Calculated properties

[optPBE-vdW] La8As3PSe4 (space group C2) (remark: doubtful: it includes the strain energy of another functional's geometry): energy relative to the composition-weighted average of La2AsSe and La2PSe in their C2/c forms = 0.624 meV per atom